First-principles data

bare Mo(110) vs. hydroxylated m-ZrO₂(1̄11), σ(μ-OH) = 4.5 nm⁻², initial uptake of MoO2Cl2 after the inhibitor butanal (100 Pa; a layer with a one-molecule gap in each cell wherever it stays), precursor at 10 Pa by transition-state theory on r2SCAN+rVV10 (no better than guessing on published processes) (remark: this method missed its lab check on sticking probabilities; first steps on ideal surfaces, not a film's selectivity; this approach missed its lab check on selectivity; uptake on Mo(110) is rough; uptake on ZrO2 is rough) -> log10 of the Mo(110)/ZrO₂ uptake rate ratio at 250 °C 0.0, log10 of the Mo(110)/ZrO₂ uptake rate ratio at 400 °C 0.0, log10 of the Mo(110)/ZrO₂ uptake rate ratio at 550 °C 0.0